With MGGAC, we obtain for TiS<sub>3</sub> (Cmcm) a calculated min. direct gap of 0.623 eV. Measurements on TiS3 (P21/m) find a band gap of 1.3 eV. With GAM, we obtain for Ba2TlO3Br (P4/nmm) a calculated min. direct gap of 1.173 eV.